DFT results

Crystal & Space group & Case & Functional & Remark & Calculated band-gap energy [eV] \\
\hline
InBiS$_2$ (010) & C2/m, monoclinic & 5.6 Å film & hybrid DFT (HSE06) & - & 1.1 \\
Nb4AgSnC2 & P-6m2 & (11-20) surface, 4.8 Å film & hybrid DFT (HSE06) & - & 0.0 \\
Ba2ThAg2Se5 & C2/m & (100) surface, 6.3 Å film & r²SCAN+D3(BJ) & - & 0.8 \\
MoTlOCl4 & C2 & - & r²SCAN+rVV10 & - & 0.8 \\
CsPbBr$_3$ & Cmcm, orthorhombic & - & hybrid DFT (HSE06) & - & 3.6 \\
CdHg$_3$Se$_3$Te & R3m, rhombohedral & - & hybrid DFT (HSE06) & - & 0.2 \\
Ti$_2$Ru$_5$Al$_3$ (110) & P2/m, monoclinic & 8.3 Å film & HISS & - & 0.0 \\
Re2STe3 & P-1 & - & r²SCAN+D3(BJ)-ATM & - & 0.6 \\
ZrTa2NbN4 & P4mm & - & hybrid DFT (HSE06) & - & 0.0 \\
ScInTe$_3$ & Cmc2$_1$, orthorhombic & - & HLE17 & - & 0.8 \\
Mg2Ir3Sb & P-3m1 & (10-10) surface, 11.5 Å film & HISS & - & 0.0 \\
Ba$_2$Sn$_2$S$_5$O & I4/mmm, tetragonal & - & MN15-L & - & 0.0 \\
YInAl$_2$ & P4/mmm, tetragonal & - & HSEsol & - & 0.0 \\
Fr2RbNbTe4 & I-42m & (100) surface, 9.2 Å film & HSEsol & doubtful: the cells may differ in a second way, such as a distortion that only some of them made, so their differences needn't come from the stated change & 1.9 \\
ZrMoN$_2$ & P31m, trigonal & - & HISS & - & 0.4 \\
CdZn$_3$Te$_4$ (010) & Cm, monoclinic & 10.9 Å film & HISS+SOC & - & 2.5 \\
TiAgIn & - & film, in (11$\bar{2}$0) orientation,, about 9 Å thick, with Mg for the outermost Ag & hybrid DFT (HSE06) & - & 0.0 \\
Mg$_2$HfGa$_5$ (100) & I4/mmm, tetragonal & 6.0 Å film & hybrid DFT (HSE06) & - & 0.0 \\
AgGaOS (001) & P2$_1$/c, monoclinic & 8.7 Å film & HISS & - & 3.4 \\
Mg$_2$MnI$_6$ & P$\bar{3}$1m, trigonal & - & hybrid DFT (HSE06) & - & 3.8 \\
CsLiPbSe$_2$ & C2/m, monoclinic & - & HSE03+SOC & - & 1.8 \\
Ag$_5$Sn (010) & Cmmm, orthorhombic & 12.1 Å film & DFT (r2SCAN) & - & 0.0 \\
GeSi$_3$C$_3$Sn (010) & Amm2, orthorhombic & 13.8 Å film & hybrid DFT (HSE06) & - & 0.0 \\
PbIn$_2$O$_4$ & Fd$\bar{3}$m, cubic & - & DFT (r2SCAN) & - & 2.5 \\
Y$_2$InSn$_2$ (100) & P4/mbm, tetragonal & 3.9 Å film & HISS & - & 0.0 \\
Ag$_2$SiSeTe$_2$ (010) & Cmc2$_1$, orthorhombic & 7.4 Å film & DFT (LDA) & - & 1.1 \\
Ca$_2$BN$_2$F (001) & Pnma, orthorhombic & 14.9 Å film & DFT (r2SCAN) & - & 2.9 \\
FrLuS$_2$ (11$\bar{2}$0) & R$\bar{3}$m, rhombohedral & 9.9 Å film & hybrid DFT (HSE06) & - & 2.8 \\
CaPd$_2$Sn & - & film, in (001) orientation,, about 11 Å thick (on the ordered crystal's own axes), with Cd for the outermost Ca & hybrid DFT (HSE06) & - & 0.0 \\
Mg$_2$CdZnO$_4$ (11$\bar{2}$0) & P3m1, trigonal & 5.0 Å film & DFT (LDA) & - & 1.5 \\
SrTl$_3$ & - & film, in (111) orientation,, about 8 Å thick, with La for the outermost Sr & LDA+SOC & - & 0.0 \\
In$_2$PAs (110) & P4/mmm, tetragonal & 5.6 Å film & PBEsol+D3(BJ) & - & 0.0 \\